Relaxed structures from a DFT study of these cases:
- (2,4-dimethylpentadienyl)(ethylcyclopentadienyl)ruthenium adsorbed on a full inhibitor layer of acetylacetone (enol) (bound by Hacac → C5H7O2* + ½ H2; 2.7 per nm²) on bare Cu(111)
- the reaction Ru(EtCp)(dmpd) → C14H19Ru* + H* (by C-H scission; Ru(EtCp)(dmpd) = (2,4-dimethylpentadienyl)(ethylcyclopentadienyl)ruthenium) at a full inhibitor layer of acetylacetone (enol) (bound by Hacac → C5H7O2* + ½ H2; 2.7 per nm²) on bare Cu(111)
- (2,4-dimethylpentadienyl)(ethylcyclopentadienyl)ruthenium adsorbed on a full inhibitor layer of acetylacetone (enol) (bound by Hacac → C5H7O2* + ½ H2; 2.7 per nm²), less one molecule per cell, on bare Cu(111)
- the reaction Ru(EtCp)(dmpd) → C14H19Ru* + H* (by C-H scission; Ru(EtCp)(dmpd) = (2,4-dimethylpentadienyl)(ethylcyclopentadienyl)ruthenium) at a full inhibitor layer of acetylacetone (enol) (bound by Hacac → C5H7O2* + ½ H2; 2.7 per nm²), less one molecule per cell, on bare Cu(111)

They can include metastable forms and reference structures, such as a clean host or a free molecule. Learned potentials proposed many of the starting structures, and made any amorphous part.

A slab (C34Cu108H48O8Ru), relaxed in r2SCAN+rVV10 with the first 54 atoms held:
199
Lattice="13.0813 0 0 -6.5407 11.3288 0 0 0 30" pbc="T T F"
Cu 2.907 0 6
Cu 7.267 0 6
Cu 11.628 0 6
Cu 0.727 1.259 6
Cu 5.087 1.259 6
Cu 9.448 1.259 6
Cu -1.454 2.518 6
Cu 2.907 2.518 6
Cu 7.267 2.518 6
Cu 0.727 3.776 6
Cu 5.087 3.776 6
Cu 9.448 3.776 6
Cu -1.454 5.035 6
Cu 2.907 5.035 6
Cu 7.267 5.035 6
Cu -3.634 6.294 6
Cu 0.727 6.294 6
Cu 5.087 6.294 6
Cu -1.454 7.553 6
Cu 2.907 7.553 6
Cu 7.267 7.553 6
Cu -3.634 8.811 6
Cu 0.727 8.811 6
Cu 5.087 8.811 6
Cu -5.814 10.07 6
Cu -1.453 10.07 6
Cu 2.907 10.07 6
Cu 1.454 0 8.056
Cu 5.814 0 8.056
Cu 10.174 0 8.056
Cu -0.727 1.259 8.056
Cu 3.634 1.259 8.056
Cu 7.994 1.259 8.056
Cu 1.454 2.518 8.056
Cu 5.814 2.518 8.056
Cu 10.174 2.518 8.056
Cu -0.727 3.776 8.056
Cu 3.634 3.776 8.056
Cu 7.994 3.776 8.056
Cu -2.907 5.035 8.056
Cu 1.454 5.035 8.056
Cu 5.814 5.035 8.056
Cu -0.727 6.294 8.056
Cu 3.634 6.294 8.056
Cu 7.994 6.294 8.056
Cu -2.907 7.553 8.056
Cu 1.454 7.553 8.056
Cu 5.814 7.553 8.056
Cu -5.087 8.811 8.056
Cu -0.727 8.811 8.056
Cu 3.634 8.811 8.056
Cu -2.907 10.07 8.056
Cu 1.454 10.07 8.056
Cu 5.814 10.07 8.056
Cu 6.551 1.23 10.127
Cu 10.885 1.24 10.092
Cu 2.169 1.268 10.103
Cu -0.015 2.511 10.117
Cu 4.347 2.519 10.09
Cu 8.698 2.503 10.08
Cu 6.539 3.736 10.128
Cu 10.897 3.765 10.107
Cu -0.009 5.013 10.126
Cu 4.349 5.015 10.096
Cu 8.722 5.041 10.1
Cu -2.196 6.284 10.104
Cu 2.171 6.279 10.12
Cu 6.54 6.291 10.13
Cu 4.353 7.524 10.076
Cu -0.009 7.555 10.072
Cu -2.192 8.817 10.106
Cu 2.171 8.789 10.098
Cu 6.555 8.781 10.102
Cu -4.368 10.054 10.072
Cu 0.008 10.095 10.084
Cu 4.355 10.063 10.081
Cu -2.175 11.316 10.067
Cu 2.143 11.309 10.11
Cu 6.537 11.308 10.101
Cu 2.149 3.765 10.156
Cu 8.719 7.527 10.157
Cu 0.785 1.22 12.11
Cu 5.074 1.231 12.063
Cu 9.398 1.227 12.087
Cu 11.54 2.522 12.121
Cu 5.128 3.749 12.124
Cu 9.401 3.733 12.088
Cu -1.523 4.967 12.126
Cu 2.849 5.008 12.13
Cu 7.263 4.979 12.121
Cu 0.741 6.332 12.092
Cu 5.136 6.273 12.112
Cu -1.495 7.62 12.063
Cu 2.884 7.631 12.135
Cu -3.596 8.841 12.136
Cu 5.083 8.807 12.061
Cu 0.736 8.889 12.108
Cu -1.431 10.101 12.144
Cu 2.913 10.072 12.106
Cu 7.267 10.051 12.103
Cu -3.603 11.326 12.064
Cu 5.049 11.259 12.118
Cu 2.902 2.453 12.18
Cu 7.262 2.457 12.234
Cu 9.431 6.261 12.22
Cu 7.235 7.487 12.243
Cu 0.673 3.736 12.252
Cu 7.27 0.004 12.621
H -0.11 9.9 13.187
O -0.759 6.386 13.512
O 12.323 1.196 13.587
O 3.683 6.353 13.599
O -4.951 8.882 13.718
O 3.635 3.646 13.77
C 7.611 1.29 14.121
O 9.548 5.901 14.206
O 0.364 3.765 14.352
H 1.949 0.038 14.617
H 9.81 1.196 14.581
H 5.548 2.008 14.637
H -3.055 10.526 14.565
C -0.725 6.817 14.745
H 0.884 8.181 14.695
C 8.834 1.583 14.841
H 6.052 10.242 14.814
C 12.333 1.011 14.873
C 6.598 1.998 14.894
C 3.699 6.328 14.89
H 1.33 6.481 14.886
C -4.748 9.279 14.943
C 3.48 3.866 15.024
H 4.391 10.752 14.952
O 6.648 6.832 15.072
H 2.971 8.297 15.081
C -4.012 10.567 15.099
C 0.616 7.244 15.202
C -3.05 6.178 15.324
H 4.686 8.129 15.336
C 5.403 10.971 15.309
H 2.24 2.21 15.464
C 0.067 3.307 15.481
C 3.724 7.661 15.546
C 3.597 5.135 15.603
C -1.809 6.821 15.581
H 3.937 1.926 15.76
C -0.416 2 15.774
C 8.587 2.467 15.924
C 3.147 2.673 15.858
H -1.444 10.41 15.882
C 7.187 2.73 15.974
C 6.953 7.512 16.058
C 7.836 8.64 16.052
H -3.847 10.824 16.144
Ru 7.5 0.557 16.27
H 8.337 5.313 16.293
H 0.676 7.379 16.281
H 6.372 4.62 16.415
H -0.096 9.355 16.441
H 5.463 10.831 16.388
H 1.13 4.841 16.53
H 3.23 10.143 16.509
C -0.54 10.335 16.476
H 9.336 2.83 16.612
C 9.319 5.689 16.553
H -1.63 7.133 16.603
H 3.56 7.615 16.621
C 0.258 4.207 16.679
H 3.532 5.202 16.682
H -0.505 1.744 16.822
H -0.612 4.864 16.764
H 1.675 9.264 16.785
H 3.006 2.914 16.912
C 6.448 3.64 16.901
C 2.209 10.198 16.861
H 5.421 3.279 16.984
H 9.914 4.885 16.997
H -5.039 9.106 17.01
H 5.629 6.39 17.341
H 9.251 6.482 17.299
H 4.055 0.617 17.364
C 6.348 7.201 17.421
H 0.356 3.642 17.605
C -0.527 11.12 17.669
H 5.852 8.088 17.824
H 10.491 0.61 17.941
C 1.997 11.06 17.969
H 7.13 6.92 18.131
C 4.77 0.472 18.17
C 7.04 3.777 18.298
H 8.054 4.176 18.277
C 7.215 0.055 18.386
H 4.978 1.44 18.632
C 9.69 0.414 18.655
H 7.078 2.807 18.794
H 6.434 4.45 18.909
H -2.254 11.167 18.921
H 9.394 1.363 19.108
H 7.13 0.756 19.211
H 3.558 11.101 19.443

A slab (C20Cu108H28O8), relaxed in r2SCAN+rVV10 with the first 54 atoms held:
164
Lattice="13.0813 0 0 -6.5407 11.3288 0 0 0 25" pbc="T T F"
Cu 2.907 0 6
Cu 7.267 0 6
Cu 11.628 0 6
Cu 0.727 1.259 6
Cu 5.087 1.259 6
Cu 9.448 1.259 6
Cu -1.454 2.518 6
Cu 2.907 2.518 6
Cu 7.267 2.518 6
Cu 0.727 3.776 6
Cu 5.087 3.776 6
Cu 9.448 3.776 6
Cu -1.454 5.035 6
Cu 2.907 5.035 6
Cu 7.267 5.035 6
Cu -3.634 6.294 6
Cu 0.727 6.294 6
Cu 5.087 6.294 6
Cu -1.454 7.553 6
Cu 2.907 7.553 6
Cu 7.267 7.553 6
Cu -3.634 8.811 6
Cu 0.727 8.811 6
Cu 5.087 8.811 6
Cu -5.814 10.07 6
Cu -1.453 10.07 6
Cu 2.907 10.07 6
Cu 1.454 0 8.056
Cu 5.814 0 8.056
Cu 10.174 0 8.056
Cu -0.727 1.259 8.056
Cu 3.634 1.259 8.056
Cu 7.994 1.259 8.056
Cu 1.454 2.518 8.056
Cu 5.814 2.518 8.056
Cu 10.174 2.518 8.056
Cu -0.727 3.776 8.056
Cu 3.634 3.776 8.056
Cu 7.994 3.776 8.056
Cu -2.907 5.035 8.056
Cu 1.454 5.035 8.056
Cu 5.814 5.035 8.056
Cu -0.727 6.294 8.056
Cu 3.634 6.294 8.056
Cu 7.994 6.294 8.056
Cu -2.907 7.553 8.056
Cu 1.454 7.553 8.056
Cu 5.814 7.553 8.056
Cu -5.087 8.811 8.056
Cu -0.727 8.811 8.056
Cu 3.634 8.811 8.056
Cu -2.907 10.07 8.056
Cu 1.454 10.07 8.056
Cu 5.814 10.07 8.056
Cu 2.179 1.244 10.133
Cu 6.536 1.242 10.079
Cu 10.898 1.243 10.091
Cu -0.005 2.512 10.112
Cu 4.355 2.507 10.09
Cu 8.722 2.519 10.105
Cu 2.163 3.759 10.146
Cu 6.529 3.756 10.088
Cu 10.895 3.771 10.131
Cu -0.001 5.011 10.141
Cu 4.345 5.012 10.1
Cu 8.728 5.017 10.092
Cu -2.177 6.28 10.1
Cu 2.175 6.278 10.131
Cu 6.527 6.292 10.11
Cu -0.008 7.541 10.086
Cu 4.351 7.53 10.089
Cu 8.7 7.528 10.111
Cu -2.176 8.797 10.089
Cu 2.18 8.788 10.099
Cu 6.546 8.804 10.112
Cu -4.373 10.064 10.096
Cu -0.003 10.066 10.075
Cu 4.348 10.075 10.095
Cu -2.206 11.314 10.097
Cu 2.164 11.317 10.076
Cu 6.536 11.306 10.121
Cu 0.777 1.24 12.106
Cu 5.114 1.204 12.11
Cu 9.395 1.219 12.107
Cu 7.245 2.466 12.137
Cu 11.567 2.493 12.106
Cu 5.149 3.733 12.122
Cu -1.47 4.99 12.134
Cu 2.849 5.045 12.139
Cu 7.251 4.989 12.085
Cu 0.733 6.338 12.129
Cu 5.113 6.267 12.108
Cu 9.413 6.297 12.113
Cu -1.476 7.613 12.128
Cu -3.606 8.776 12.07
Cu 5.055 8.827 12.063
Cu 0.723 8.854 12.11
Cu -1.435 10.067 12.113
Cu 2.872 10.086 12.131
Cu 0.714 11.315 12.144
Cu 2.936 2.439 12.153
Cu 0.703 3.735 12.237
Cu 9.377 3.69 12.187
Cu 7.249 7.518 12.19
Cu 2.869 7.632 12.172
Cu 7.284 10.01 12.168
Cu -3.598 11.294 12.197
Cu 5.039 11.263 12.153
O 12.42 1.14 13.63
O 3.681 3.816 13.67
O -0.84 6.355 13.676
O 3.765 6.543 13.716
O 9.99 4.828 13.789
O -4.617 10.347 13.956
O 6.799 7.956 14.132
O 0.621 3.703 14.286
H -2.167 10.775 14.697
C -0.53 0.96 14.911
C 3.918 3.925 14.93
C -4.013 9.727 14.903
H 6.016 10.173 14.927
C 10.289 4.726 15.027
H 7.36 5.56 14.968
C -0.979 6.402 14.956
C 3.881 6.405 14.985
C 7.643 7.66 15.038
H 4.431 10.897 15.149
H 4.867 2.056 15.193
H -0.234 8.353 15.285
H 10.144 2.67 15.438
C 0.521 3.192 15.427
H 0.976 7.093 15.392
C -4.366 8.476 15.425
C 5.486 10.991 15.428
H 3.144 2.052 15.515
H 8.604 3.511 15.523
H 3.063 8.306 15.46
C -2.826 10.424 15.5
C 4.016 5.151 15.591
C -1.887 5.604 15.647
H 4.808 8.204 15.564
C 4.06 2.633 15.659
C 7.445 6.342 15.731
C -0.055 7.34 15.662
C 0.026 1.9 15.755
C 9.663 3.596 15.778
C 3.883 7.664 15.79
H -3.173 11.308 16.041
H -3.728 8.093 16.212
H -2.269 9.787 16.185
H 1.308 4.995 16.292
H 6.493 6.354 16.268
H 8.249 6.102 16.425
H 5.596 10.893 16.508
C 0.96 4.02 16.616
H 4.261 2.759 16.723
H 4.157 5.125 16.664
H -1.824 5.588 16.727
H -0.172 7.32 16.745
H 0.05 1.642 16.806
H 9.796 3.681 16.856
H 3.814 7.482 16.862
H 1.765 3.513 17.153
H 0.13 4.135 17.317

A slab (C34Cu108H48O8Ru), relaxed in r2SCAN+rVV10 with the first 54 atoms held:
199
Lattice="13.0813 0 0 -6.5407 11.3288 0 0 0 30" pbc="T T F"
Cu 2.907 0 6
Cu 7.267 0 6
Cu 11.628 0 6
Cu 0.727 1.259 6
Cu 5.087 1.259 6
Cu 9.448 1.259 6
Cu -1.454 2.518 6
Cu 2.907 2.518 6
Cu 7.267 2.518 6
Cu 0.727 3.776 6
Cu 5.087 3.776 6
Cu 9.448 3.776 6
Cu -1.454 5.035 6
Cu 2.907 5.035 6
Cu 7.267 5.035 6
Cu -3.634 6.294 6
Cu 0.727 6.294 6
Cu 5.087 6.294 6
Cu -1.454 7.553 6
Cu 2.907 7.553 6
Cu 7.267 7.553 6
Cu -3.634 8.811 6
Cu 0.727 8.811 6
Cu 5.087 8.811 6
Cu -5.814 10.07 6
Cu -1.453 10.07 6
Cu 2.907 10.07 6
Cu 1.454 0 8.056
Cu 5.814 0 8.056
Cu 10.174 0 8.056
Cu -0.727 1.259 8.056
Cu 3.634 1.259 8.056
Cu 7.994 1.259 8.056
Cu 1.454 2.518 8.056
Cu 5.814 2.518 8.056
Cu 10.174 2.518 8.056
Cu -0.727 3.776 8.056
Cu 3.634 3.776 8.056
Cu 7.994 3.776 8.056
Cu -2.907 5.035 8.056
Cu 1.454 5.035 8.056
Cu 5.814 5.035 8.056
Cu -0.727 6.294 8.056
Cu 3.634 6.294 8.056
Cu 7.994 6.294 8.056
Cu -2.907 7.553 8.056
Cu 1.454 7.553 8.056
Cu 5.814 7.553 8.056
Cu -5.087 8.811 8.056
Cu -0.727 8.811 8.056
Cu 3.634 8.811 8.056
Cu -2.907 10.07 8.056
Cu 1.454 10.07 8.056
Cu 5.814 10.07 8.056
Cu 4.34 -0.001 10.104
Cu 2.182 1.233 10.111
Cu 10.87 1.238 10.124
Cu 6.541 1.254 10.107
Cu 0.008 2.514 10.107
Cu 4.366 2.494 10.075
Cu 8.701 2.487 10.104
Cu 6.554 3.741 10.104
Cu -2.169 3.763 10.084
Cu 2.156 3.769 10.135
Cu 4.335 5.02 10.083
Cu 8.721 5.035 10.084
Cu -2.188 6.276 10.143
Cu 2.157 6.277 10.132
Cu 6.53 6.288 10.07
Cu -0.006 7.519 10.099
Cu 4.333 7.537 10.084
Cu 8.713 7.528 10.135
Cu -2.184 8.788 10.098
Cu 2.18 8.791 10.088
Cu 6.536 8.781 10.094
Cu -4.358 10.068 10.094
Cu -0.002 10.075 10.074
Cu 4.357 10.073 10.1
Cu 2.167 11.316 10.099
Cu 6.527 11.326 10.08
Cu -0.001 5.014 10.189
Cu 9.433 3.729 12.024
Cu 7.223 5.026 12.042
Cu 0.738 8.853 12.047
Cu 0.799 1.23 12.082
Cu 5.116 1.258 12.145
Cu 2.956 2.503 12.097
Cu 11.597 2.495 12.078
Cu 5.062 3.77 12.081
Cu 5.065 6.281 12.073
Cu -1.49 7.623 12.143
Cu -3.637 8.817 12.113
Cu 5.06 8.786 12.116
Cu 7.252 10.017 12.055
Cu -1.44 10.086 12.073
Cu 2.895 10.063 12.131
Cu 5.058 11.248 12.14
Cu 9.385 1.209 12.231
Cu -1.444 4.958 12.184
Cu 2.94 4.991 12.176
Cu -3.597 6.287 12.189
Cu 0.718 6.287 12.197
Cu 2.926 7.584 12.159
Cu 7.198 7.58 12.178
Cu -3.597 11.325 12.207
Cu 0.701 11.319 12.19
Cu 7.249 2.477 12.263
Cu 0.748 3.708 12.284
O -0.518 0.994 13.614
O 8.041 6.406 13.683
O 2.191 6.376 13.754
O -0.441 7.17 13.791
H 6.767 3.857 13.871
O -2.622 5.124 13.908
O -3.885 10.719 14.054
H 10.048 2.58 14.341
C 7.568 3.261 14.342
O 0.726 3.532 14.328
H 8.525 3.759 14.276
H 1.545 9.592 14.329
Ru 7.733 1.09 14.497
H 2.923 1.949 14.47
H 10.49 0.863 14.575
H -0.863 10.755 14.562
H 4.516 1.274 14.774
C 9.744 1.624 14.769
H 6.808 9.996 14.806
C -0.242 0.711 14.854
H 5.071 10.292 14.909
C 7.977 6.235 14.957
C 2.087 6.563 15.029
C -0.29 7.27 15.05
C 3.491 1.314 15.161
C -2.877 5.167 15.166
H 5.946 5.802 15.177
H 6.329 7.521 15.216
C 1.183 10.122 15.204
C -3.62 11.267 15.181
H -2.314 7.923 15.265
C 6.045 10.633 15.275
C -0.1 10.746 15.335
C 0.8 2.925 15.428
H 5.088 3.396 15.406
H 3.895 5.553 15.485
H 3.996 7.303 15.521
C 7.141 2.8 15.635
C 6.655 6.54 15.562
O -4.617 8.595 15.622
C 0.306 1.631 15.726
C 9.021 5.678 15.697
C 0.917 6.913 15.679
H -0.877 4.963 15.833
C 3.362 6.453 15.795
H -1.808 3.488 15.909
C -1.411 7.809 15.864
C 9.266 1.575 16.138
H 3.502 1.764 16.15
C -1.861 4.566 16.082
C 5.814 3.208 16.199
H 2.496 3.943 16.212
H -1.125 8.786 16.265
H 6.123 10.502 16.354
C -3.806 10.646 16.412
C 8.054 2.154 16.511
C 1.654 9.877 16.524
C 1.51 3.632 16.557
C -4.266 9.316 16.568
H 0.497 1.267 16.726
H 6.667 6.51 16.65
H -1.611 7.166 16.723
C -0.351 10.9 16.723
H 5.948 4.142 16.755
H 0.97 4.544 16.821
H 8.885 5.616 16.769
H 0.966 7.057 16.75
H 2.588 9.388 16.773
H 3.959 11.266 16.788
H 5.414 2.463 16.884
H 3.212 6.45 16.874
H 5.31 0.036 17.147
H -2.089 4.748 17.132
C 10.071 0.857 17.178
H -3.556 11.213 17.299
H 1.616 3.005 17.441
C 0.722 10.35 17.449
H 10.909 1.509 17.451
H 7.689 1.91 17.506
H -3.799 7.804 18.007
C -4.344 8.75 17.976
H 9.496 0.63 18.074
H 7.694 8.528 18.215
H -3.943 9.423 18.734
C 0.823 10.281 18.941
H -0.075 8.319 19.176
H 1.827 9.949 19.224
H -1.227 9.645 19.265
H 0.693 11.278 19.381
C -0.219 9.337 19.548
H -0.16 9.316 20.638

A slab (C34Cu108H48O8Ru), relaxed in r2SCAN+rVV10 with the first 54 atoms held:
199
Lattice="13.0813 0 0 -6.5407 11.3288 0 0 0 30" pbc="T T F"
Cu 2.907 0 6
Cu 7.267 0 6
Cu 11.628 0 6
Cu 0.727 1.259 6
Cu 5.087 1.259 6
Cu 9.448 1.259 6
Cu -1.454 2.518 6
Cu 2.907 2.518 6
Cu 7.267 2.518 6
Cu 0.727 3.776 6
Cu 5.087 3.776 6
Cu 9.448 3.776 6
Cu -1.454 5.035 6
Cu 2.907 5.035 6
Cu 7.267 5.035 6
Cu -3.634 6.294 6
Cu 0.727 6.294 6
Cu 5.087 6.294 6
Cu -1.454 7.553 6
Cu 2.907 7.553 6
Cu 7.267 7.553 6
Cu -3.634 8.811 6
Cu 0.727 8.811 6
Cu 5.087 8.811 6
Cu -5.814 10.07 6
Cu -1.453 10.07 6
Cu 2.907 10.07 6
Cu 1.454 0 8.056
Cu 5.814 0 8.056
Cu 10.174 0 8.056
Cu -0.727 1.259 8.056
Cu 3.634 1.259 8.056
Cu 7.994 1.259 8.056
Cu 1.454 2.518 8.056
Cu 5.814 2.518 8.056
Cu 10.174 2.518 8.056
Cu -0.727 3.776 8.056
Cu 3.634 3.776 8.056
Cu 7.994 3.776 8.056
Cu -2.907 5.035 8.056
Cu 1.454 5.035 8.056
Cu 5.814 5.035 8.056
Cu -0.727 6.294 8.056
Cu 3.634 6.294 8.056
Cu 7.994 6.294 8.056
Cu -2.907 7.553 8.056
Cu 1.454 7.553 8.056
Cu 5.814 7.553 8.056
Cu -5.087 8.811 8.056
Cu -0.727 8.811 8.056
Cu 3.634 8.811 8.056
Cu -2.907 10.07 8.056
Cu 1.454 10.07 8.056
Cu 5.814 10.07 8.056
Cu 13.067 0 10.094
Cu 2.169 1.23 10.119
Cu 6.543 1.218 10.099
Cu 10.9 1.242 10.087
Cu -0.004 2.514 10.122
Cu 4.361 2.523 10.074
Cu 8.712 2.504 10.059
Cu 2.149 3.763 10.095
Cu 6.538 3.768 10.092
Cu 10.899 3.761 10.109
Cu -0.009 5.013 10.128
Cu 4.366 5.03 10.103
Cu 8.712 5.047 10.13
Cu -2.198 6.271 10.117
Cu 2.168 6.293 10.113
Cu 6.525 6.277 10.115
Cu -0.017 7.538 10.075
Cu 4.36 7.524 10.111
Cu -2.196 8.79 10.109
Cu 2.191 8.787 10.098
Cu 6.546 8.796 10.056
Cu -4.342 10.061 10.144
Cu -0.007 10.072 10.084
Cu 4.354 10.073 10.091
Cu -2.216 11.325 10.098
Cu 2.142 11.308 10.107
Cu -4.337 7.541 10.151
Cu 0.749 1.236 12.115
Cu 9.413 1.238 12.075
Cu 5.078 1.258 12.061
Cu 2.934 2.514 12.078
Cu 7.266 2.483 12.07
Cu 11.569 2.503 12.131
Cu 5.075 3.726 12.136
Cu 9.407 3.723 12.1
Cu -1.523 4.942 12.136
Cu 2.899 5.002 12.064
Cu 7.267 5 12.146
Cu 0.758 6.302 12.104
Cu -1.48 7.596 12.096
Cu 7.249 7.562 12.088
Cu 0.732 8.824 12.063
Cu 5.106 8.833 12.069
Cu 7.249 10.046 12.061
Cu -1.479 10.067 12.053
Cu 2.91 10.076 12.117
Cu 0.737 3.739 12.221
Cu 5.099 6.296 12.189
Cu 2.895 7.604 12.176
Cu -3.641 8.807 12.249
Cu 5.047 11.293 12.163
Cu 2.906 0.045 12.323
Cu 9.414 6.274 12.266
Cu 0.732 11.272 12.311
O -0.74 6.264 13.545
O -0.683 1.316 13.764
H 5.848 0.277 13.942
O 5.723 5.006 13.915
O 3.667 6.852 13.894
O 1.078 3.729 14.235
O 9.499 6.107 14.29
C 0.121 10.971 14.331
H 8.779 1.648 14.443
O -3.432 9.132 14.424
H 1.802 0.825 14.55
H 7.152 2.264 14.509
H -0.25 9.975 14.547
C 2.64 0.128 14.56
C -4.252 10.053 14.64
H 3.302 2.656 14.666
H 0.944 7.921 14.708
H 4.24 9.341 14.693
H 6.698 10.421 14.682
C -0.637 6.553 14.815
H 7.155 8.696 14.783
H 10.419 0.31 14.927
H 1.466 6.259 14.87
C 12.143 1.573 15.006
C 4.212 7.271 14.97
C 7.884 1.678 15.078
H 4.996 2.329 15.067
C 5.828 5.397 15.129
C 7.427 9.711 15.077
C 0.727 6.977 15.228
C 7.386 0.292 15.345
C 3.742 0.638 15.324
C 3.961 2.122 15.352
C 0.725 3.432 15.403
C -3.084 6.484 15.373
C 3.85 8.638 15.444
H 7.74 4.555 15.524
H 2.769 8.791 15.462
C 11.113 0.707 15.67
C 5.167 6.513 15.659
C -1.699 6.579 15.685
C -0.288 2.52 15.778
H 8.132 2.212 15.995
C 6.762 4.625 16.008
O -2.072 11.211 16.021
H 6.381 3.609 16.118
H 8.054 6.993 16.122
H 2.331 4.633 16.194
H 7.401 9.784 16.173
H 5.063 11.185 16.152
H 0.823 7.139 16.3
H -1.008 9.294 16.273
H 10.568 1.258 16.436
H 3.824 2.502 16.365
H 4.283 8.877 16.415
C 9.072 6.9 16.492
C 1.443 4.114 16.551
H 5.466 6.85 16.644
C 1.24 11.085 16.598
H -1.468 6.872 16.7
H -0.55 2.523 16.83
H -3.679 7.858 16.9
H 0.772 4.838 17.021
H 6.865 5.072 16.996
H 8.617 0.273 17.064
C -0.479 9.369 17.212
H 1.719 3.387 17.317
H 9.101 6.163 17.301
C 0.802 9.945 17.355
Ru 5.846 0.154 17.665
H 5.325 3.081 17.989
H -0.751 8.625 17.956
H 2.365 8.672 18.049
H 8.108 2.746 18.183
H 3.299 1.337 18.438
C 1.712 9.454 18.449
C 5.394 2.138 18.509
C 4.314 1.242 18.799
H 2.352 10.247 18.843
C 6.581 1.588 19.099
C 7.921 2.249 19.139
H 8.699 1.49 19.258
H 1.144 9.016 19.271
C 4.801 0.163 19.582
C 6.207 0.372 19.767
H -2.323 10.665 19.959
H 7.259 4.049 20.155
C 8.015 3.271 20.274
H 8.996 3.748 20.29
H 0.334 11.068 20.333
H 7.85 2.794 21.242
